First-principles data

1. wurtzite ZnO in P6_3mc, Ge-for-Zn substitution, defect charge of +2: HSE06 distance from Ge to O (the 4 nearest O) 1.79 Å, stretching force constant between Ge and O (the 4 nearest O) 17.7 eV/Å²
2. ZnInGaO4 in R3m, Ge on In's site, ordered model, charge +1: HSE06 (remark: its small supercell probably lowers the symmetry) distance from Ge to O (the 2 nearest O) 1.96 Å, stretching force constant between Ge and O (the 2 nearest O) 3.6 eV/Å², distance from Ge to O (the 3rd to 5th nearest O) 1.96 Å, stretching force constant between Ge and O (the 3rd to 5th nearest O) 3.1 eV/Å², distance from Ge to O (the 6th nearest O) 1.98 Å, stretching force constant between Ge and O (the 6th nearest O) 2.2 eV/Å²
3. bixbyite In2O3 in Ia-3, Ge-for-In substitution, indium site of S6 point symmetry, defect with charge +1 e: r²SCAN distance from Ge to O (the 6 nearest O) 1.96 Å, stretching force constant between Ge and O (the 6 nearest O) 3.5 eV/Å²